First-principles data

## Sc2CoSb (space group P21/m)
r²SCAN results
Sc 3d orbital occupancy per atom: 1.9
occupied Sc 3d band centre relative to E_F: -1.81 eV
Co 3d orbital occupancy per atom: 7.9
occupied Co 3d band centre relative to E_F: -1.79 eV
Sb 5s orbital occupancy per atom: 1.6
occupied Sb 5s band centre relative to E_F: -10.20 eV

## BaZn₅ (space group #191)
r²SCAN results
Ba 5p orbital occupancy per atom: 6.0
occupied Ba 5p band centre relative to E_F: -13.46 eV
Zn 3d orbital occupancy per atom: 10
occupied Zn 3d band centre relative to E_F: -7.46 eV

## La₂MgAg₂ (space group #127)
r²SCAN results
La 5d orbital occupancy per atom: 2.5
occupied La 5d band centre relative to E_F: -1.61 eV
La 4f orbital occupancy per atom: 0.1
occupied La 4f band centre relative to E_F: -1.52 eV
Ag 4d orbital occupancy per atom: 9.7
occupied Ag 4d band centre relative to E_F: -5.37 eV

## BaZnP14 (space group Pnma)
r²SCAN results
Ba 5p orbital occupancy per atom: 6.0
centroid of the occupied Ba 5p PDOS (E_VBM = 0): -12.93 eV
Zn 3d orbital occupancy per atom: 10
centroid of the occupied Zn 3d PDOS (E_VBM = 0): -6.80 eV
P 3p orbital occupancy per atom: 3.5
centroid of the occupied P 3p PDOS (E_VBM = 0): -3.91 eV

## BaSr₂Ag₂Sn₂ (space group #166)
r²SCAN results
Sn 5p orbital occupancy per atom: 4.1
occupied Sn 5p band centre relative to E_F: -1.52 eV

## Ca₂IrCuAl (space group #44)
r²SCAN results
Ir 5d orbital occupancy per atom: 8.5
occupied Ir 5d band centre relative to E_F: -2.42 eV
Cu 3d orbital occupancy per atom: 9.8
occupied Cu 3d band centre relative to E_F: -3.22 eV
Al 3p orbital occupancy per atom: 2.7
occupied Al 3p band centre relative to E_F: -2.75 eV

## Sc₂TiTe₄ (space group #12)
r²SCAN+rVV10 results
Sc 3d orbital occupancy per atom: 1.8
centroid of the occupied Sc 3d PDOS (E_VBM = 0): -2.81 eV
Ti 3d orbital occupancy per atom: 2.8
centroid of the occupied Ti 3d PDOS (E_VBM = 0): -1.70 eV
Te 5s orbital occupancy per atom: 1.8
centroid of the occupied Te 5s PDOS (E_VBM = 0): -11.56 eV

## K5ClF4 (space group R-3m)
r²SCAN results
K 3p orbital occupancy per atom: 6.0
centroid of the occupied K 3p PDOS (E_VBM = 0): -11.35 eV
Cl 3p orbital occupancy per atom: 5.8
centroid of the occupied Cl 3p PDOS (E_VBM = 0): -0.74 eV
F 2p orbital occupancy per atom: 5.8
centroid of the occupied F 2p PDOS (E_VBM = 0): -1.87 eV

## Cr₃Rh₄Ge (space group #139)
r²SCAN results
Ge 4p orbital occupancy per atom: 2.8
occupied Ge 4p band centre relative to E_F: -4.40 eV

## LaY2Ga4 (space group Immm)
r²SCAN results
Ga 4s orbital occupancy per atom: 1.0
occupied Ga 4s band centre relative to E_F: -6.39 eV
Ga 4p orbital occupancy per atom: 2.4
occupied Ga 4p band centre relative to E_F: -2.06 eV

## LaAg₂Al (space group #62)
r²SCAN results
La 5d orbital occupancy per atom: 2.3
occupied La 5d band centre relative to E_F: -2.10 eV
La 4f orbital occupancy per atom: 0.1
occupied La 4f band centre relative to E_F: -1.86 eV
Ag 4d orbital occupancy per atom: 9.7
occupied Ag 4d band centre relative to E_F: -5.26 eV

## LiSc₂TaO₆ (space group #146)
r²SCAN results
Sc 3d orbital occupancy per atom: 1.2
centroid of the occupied Sc 3d PDOS (E_VBM = 0): -2.28 eV
Ta 5d orbital occupancy per atom: 2.3
centroid of the occupied Ta 5d PDOS (E_VBM = 0): -3.31 eV
O 2p orbital occupancy per atom: 5.0
centroid of the occupied O 2p PDOS (E_VBM = 0): -1.75 eV

## Zn₃Sn (space group #2)
r²SCAN results
Zn 3d orbital occupancy per atom: 10
occupied Zn 3d band centre relative to E_F: -7.86 eV
Sn 5s orbital occupancy per atom: 1.8
occupied Sn 5s band centre relative to E_F: -7.27 eV
Sn 5p orbital occupancy per atom: 3.4
occupied Sn 5p band centre relative to E_F: -3.06 eV

## YScCF2 (space group P3m1)
r²SCAN results
Y 4d orbital occupancy per atom: 1.6
centroid of the occupied Y 4d PDOS (E_VBM = 0): -3.12 eV
Sc 3d orbital occupancy per atom: 1.4
centroid of the occupied Sc 3d PDOS (E_VBM = 0): -2.42 eV
C 2p orbital occupancy per atom: 3.5
centroid of the occupied C 2p PDOS (E_VBM = 0): -0.82 eV

## bischofite (MgCl₂·6H₂O)
r²SCAN+rVV10 results
O 2p orbital occupancy per atom: 5.1
centroid of the occupied O 2p PDOS (E_VBM = 0): -3.76 eV
H 1s orbital occupancy per atom: 0.4
centroid of the occupied H 1s PDOS (E_VBM = 0): -6.65 eV
Cl 3p orbital occupancy per atom: 5.6
centroid of the occupied Cl 3p PDOS (E_VBM = 0): -0.56 eV

## Tl4I3F (space group Immm)
r²SCAN+rVV10 results
F 2p orbital occupancy per atom: 5.6
centroid of the occupied F 2p PDOS (E_VBM = 0): -3.46 eV

## Cs₂PbZnO₄ (space group #82)
r²SCAN results
Zn 3d orbital occupancy per atom: 9.9
centroid of the occupied Zn 3d PDOS (E_VBM = 0): -4.34 eV
O 2p orbital occupancy per atom: 5.1
centroid of the occupied O 2p PDOS (E_VBM = 0): -1.59 eV

## Sc₅RuGa₂ (space group #55)
r²SCAN results
Ga 4p orbital occupancy per atom: 2.7
occupied Ga 4p band centre relative to E_F: -1.99 eV

## Cu₃Mn(PO₄)₄ (space group #6)
r²SCAN+U results
O 2p orbital occupancy per atom: 5.0
centroid of the occupied O 2p PDOS (E_VBM = 0): -3.24 eV

## Pt₂HfSi (space group #63)
r²SCAN results
Pt 5d orbital occupancy per atom: 8.9
occupied Pt 5d band centre relative to E_F: -4.59 eV
Hf 5d orbital occupancy per atom: 3.0
occupied Hf 5d band centre relative to E_F: -3.50 eV
Si 3p orbital occupancy per atom: 3.0
occupied Si 3p band centre relative to E_F: -5.16 eV

## C₅H₈O₃ (space group #15)
r²SCAN+rVV10 results
C 2p orbital occupancy per atom: 2.7
centroid of the occupied C 2p PDOS (E_VBM = 0): -3.79 eV
H 1s orbital occupancy per atom: 0.7
centroid of the occupied H 1s PDOS (E_VBM = 0): -3.76 eV
O 2p orbital occupancy per atom: 4.5
centroid of the occupied O 2p PDOS (E_VBM = 0): -3.03 eV

## La2Mg3SiP6 (space group Pnma)
r²SCAN results
La 5d orbital occupancy per atom: 2.1
La 4f orbital occupancy per atom: 0.2
centroid of the occupied La 4f PDOS (E_VBM = 0): -1.40 eV
Si 3p orbital occupancy per atom: 2.4
P 3p orbital occupancy per atom: 4.2
centroid of the occupied P 3p PDOS (E_VBM = 0): -2.37 eV

## Y₇Ir₂S₂ (space group #44)
r²SCAN results
Y 4d orbital occupancy per atom: 2.0
occupied Y 4d band centre relative to E_F: -2.13 eV
Ir 5d orbital occupancy per atom: 8.1
occupied Ir 5d band centre relative to E_F: -2.74 eV
S 3p orbital occupancy per atom: 4.7
occupied S 3p band centre relative to E_F: -4.85 eV

## ScNi3CuB (space group P6/mmm)
r²SCAN results
B 2p orbital occupancy per atom: 2.8
occupied B 2p band centre relative to E_F: -4.73 eV

## La₃NiPd (space group #12)
r²SCAN results
La 5d orbital occupancy per atom: 2.2
occupied La 5d band centre relative to E_F: -1.65 eV
La 4f orbital occupancy per atom: 0.2
occupied La 4f band centre relative to E_F: -1.60 eV
Ni 3d orbital occupancy per atom: 8.8
occupied Ni 3d band centre relative to E_F: -2.04 eV

## Nb₃Te₄ (space group #12)
r²SCAN results
Nb 4d orbital occupancy per atom: 4.3
occupied Nb 4d band centre relative to E_F: -2.36 eV
Te 5s orbital occupancy per atom: 1.7
occupied Te 5s band centre relative to E_F: -11.93 eV
Te 5p orbital occupancy per atom: 4.2
occupied Te 5p band centre relative to E_F: -3.66 eV

## Zr10MnSb5 (space group I422)
r²SCAN results
Zr 4d orbital occupancy per atom: 3.2
occupied Zr 4d band centre relative to E_F: -1.73 eV
Mn 3d orbital occupancy per atom: 5.5
occupied Mn 3d band centre relative to E_F: -2.84 eV
Sb 5s orbital occupancy per atom: 1.5
occupied Sb 5s band centre relative to E_F: -10.32 eV

## InV₂O₆ (space group #2)
r²SCAN+U results
In 5s orbital occupancy per atom: 0.5
centroid of the occupied In 5s PDOS (E_VBM = 0): -6.55 eV
In 5p orbital occupancy per atom: 0.6
centroid of the occupied In 5p PDOS (E_VBM = 0): -5.12 eV
V 3d orbital occupancy per atom: 2.9
centroid of the occupied V 3d PDOS (E_VBM = 0): -4.57 eV

## CePdIn₅ (space group #123)
r²SCAN results
Ce 5d orbital occupancy per atom: 2.5
occupied Ce 5d band centre relative to E_F: -2.51 eV
Ce 4f orbital occupancy per atom: 1.2
occupied Ce 4f band centre relative to E_F: -0.44 eV
Pd 4d orbital occupancy per atom: 9.3
occupied Pd 4d band centre relative to E_F: -3.62 eV

## KYbP₂O₇ (space group #14)
r²SCAN results
K 3p orbital occupancy per atom: 6.0
centroid of the occupied K 3p PDOS (E_VBM = 0): -11.72 eV
Yb 5d orbital occupancy per atom: 1.2
centroid of the occupied Yb 5d PDOS (E_VBM = 0): -3.83 eV
Yb 4f orbital occupancy per atom: 13
centroid of the occupied Yb 4f PDOS (E_VBM = 0): -1.27 eV

## AcFeTh₂N₅ (space group #140)
r²SCAN results
Th 6d orbital occupancy per atom: 1.6
occupied Th 6d band centre relative to E_F: -3.52 eV
Th 5f orbital occupancy per atom: 0.7
occupied Th 5f band centre relative to E_F: -2.43 eV
N 2p orbital occupancy per atom: 3.9
occupied N 2p band centre relative to E_F: -3.07 eV

## Cd₄Be₃Si₃O₁₂Se (space group #218)
r²SCAN results
Cd 4d orbital occupancy per atom: 9.9
centroid of the occupied Cd 4d PDOS (E_VBM = 0): -6.12 eV
Si 3p orbital occupancy per atom: 0.9
centroid of the occupied Si 3p PDOS (E_VBM = 0): -3.76 eV
O 2p orbital occupancy per atom: 5.2
centroid of the occupied O 2p PDOS (E_VBM = 0): -2.33 eV